Simulation summary

Formula	Space group	System	Method	Result
FePt₂Au	-	(112̄0) surface slab, about 8 Å thick, with Li for the outermost Au	DFT-PBEsol	average nearest-neighbour interatomic distance 2.585 Å; thickness d from the bottommost to the topmost atom 7.194 Å; nearest-neighbour separation between a substitutional atom and the host film 2.708 Å
(0 0 1)-oriented BaPd₈P₂ surface	#12	15.0 Å film	DFT-r2SCAN	average nearest-neighbour interatomic distance 2.401 Å; film thickness measured between the outermost atomic centers 13.18 Å; min. internuclear distance 2.226 Å
(1 0 1)-oriented Y₄Ag surface	#139	10.4 Å film	DFT-r2SCAN	average nearest-neighbour interatomic distance 3.181 Å; film thickness measured between the outermost atomic centers 9.483 Å; min. internuclear distance 2.991 Å
(1 1 0)-oriented Ta₅Nb₄Pd surface	#123	9.3 Å film	DFT-r2SCAN	average nearest-neighbour interatomic distance 2.732 Å; film thickness measured between the outermost atomic centers 6.998 Å; min. internuclear distance 2.671 Å
(0 0 1)-oriented Hf₅Ru₆Sn surface	#71	6.8 Å film	DFT-r2SCAN	average nearest-neighbour interatomic distance 2.716 Å; film thickness measured between the outermost atomic centers 4.613 Å; min. internuclear distance 2.674 Å
(0 1 0)-oriented ordered Hg₀.₆Zn₀.₄Se₀.₄Te₀.₆ surface	#8	6.5 Å film	DFT-r2SCAN	average nearest-neighbour interatomic distance 2.561 Å; film thickness measured between the outermost atomic centers 4.997 Å; min. internuclear distance 2.402 Å
(1 0 0)-oriented CaMnRuSi₂ surface	#119	7.9 Å film	DFT-r2SCAN	average nearest-neighbour interatomic distance 2.520 Å; film thickness measured between the outermost atomic centers 6.255 Å; min. internuclear distance 2.354 Å
Mg2C	Fm-3m	(110) surface, 7.7 Å film	DFT-r2SCAN	average nearest-neighbour interatomic distance 2.269 Å; film thickness measured between the outermost atomic centers 5.774 Å; min. internuclear distance 2.224 Å